Within HSE06 hybrid DFT, nitrogen on a lattice site adjacent to gold on a lattice site (N(Si)–Au(Si)) in diamond cubic silicon (charge +1, spin 1/2, about C1 symmetry, nucleus: Si with 3 Si at 2.33 to 2.36 Å and 1 Au at 2.42 Å, with the most spin) (remark: the isotropic part lacks core polarization) is found to have a smallest-magnitude principal value of the ²⁹Si hyperfine tensor of -36.5 MHz, an intermediate-magnitude principal value of the ²⁹Si hyperfine tensor of -38.3 MHz and a largest-magnitude principal value of the ²⁹Si hyperfine tensor of -117 MHz.
Within HSE06 hybrid DFT, a carbon vacancy adjacent to germanium replacing silicon (V(C)–Ge(Si)) in 4H-silicon carbide (4H polytype, charge +1, spin 1/2, on the hexagonal site of Si and the quasi-cubic site of C, about Cs symmetry, nucleus: Si with 4 C at 1.87 to 1.88 Å, 3.07 Å from the atom with the most spin) (remark: the isotropic part lacks core polarization) is found to have a smallest-magnitude principal value of the ²⁹Si hyperfine tensor of -11.3 MHz, an intermediate-magnitude principal value of the ²⁹Si hyperfine tensor of -12.2 MHz and a largest-magnitude principal value of the ²⁹Si hyperfine tensor of -15.8 MHz.